Simulation summary

Task: estimate the r²SCAN+rVV10 result for Ru_5 on OH-covered monoclinic HfO2(-111) (terminal OH: 2.3 nm⁻², bridging OH: 2.3 nm⁻²) (lowest-energy structure found, unreacted with the surface) (remark: this method missed its lab check; the intact adatom is only metastable; rests on an intact structure that is metastable against reacting with the surface).
Answer: cluster binding energy per atom vs. separated adatoms on the surface (positive = bound) 1.28 eV and dissociation energy for loss of one atom as an isolated adatom 2.13 eV

Task: estimate the RPBE result for a supported Nb_4 cluster on bare θ-TaN(0001), Ta-terminated (lowest-energy structure found, unreacted with the surface) (remark: the same calculation in r2SCAN+rVV10 missed its lab check).
Answer: cluster binding energy per atom vs. separated adatoms on the surface (positive = bound) 0.51 eV, dissociation energy for loss of one atom as an isolated adatom 0.73 eV, energy per metal atom referenced to the bulk phase of the metal 0.28 eV, per-atom atomisation energy of the adsorbed cluster into gas-phase atoms, leaving the clean slab 6.11 eV and binding energy relative to separate adsorbed clusters of 2 and 2 atoms (positive if bound) 0.31 eV

Task: estimate the HSE06+D3(BJ)//r²SCAN+rVV10 result for a 2-atom W cluster on the bare, p(2×2)-reconstructed Ge(100) surface with buckled dimers (lowest-energy configuration found, surface reaction allowed) (remark: the same calculation in r2SCAN+rVV10 missed its lab check; may include a change of the surface itself; an atom lies within the surface; the lowest form lies wholly beneath the top layer; it reacts with the surface, and a lower structure may well be missing).
Answer: cluster binding energy per atom vs. separated adatoms on the surface (positive = bound) 0.01 eV and per-atom atomisation energy of the adsorbed cluster into gas-phase atoms, leaving the clean slab 6.24 eV

Q: What does DFT (PBEsol) give for a 6-atom Ru cluster on monolayer MoTe2 (lowest form found, unreacted with the surface) (remark: the same calculation in r2SCAN+rVV10 missed its lab check; an atom lies within the surface; includes the cost of raising sunken adatoms to the surface; rests on an intact structure that is metastable against reacting with the surface; its magnetic state differs between methods)?
A: The cluster binding energy per atom vs. separated adatoms on the surface (positive = bound) is -0.02 eV and the dissociation energy for loss of one atom as an isolated adatom is 0.37 eV.